Computed values

K2ZrSi3O9 in P63/m, vacancy on the K sublattice by r²SCAN with HSE06 band edges (remark: further charges may be stable) → full width at half maximum of the emission band at 300 K for electron capture at charge 0 0.84 eV